A Zn_Sn-Ta_Sn pair in rutile SnO2 (charge +1, spin 1, about C1 symmetry, nucleus: Sn with 6 O at 2.02 to 2.21 Å, 3.69 Å from the atom with the most spin) was studied in PBEsol on HSE06 geometries (remark: not a gapped ground state in this method; the isotropic part lacks core polarization), where its isotropic component of the tin-119 hyperfine tensor equals 85.5 MHz and its A_dip(¹¹⁹Sn) (A∥ = A_iso + 2A_dip) equals 2.29 MHz.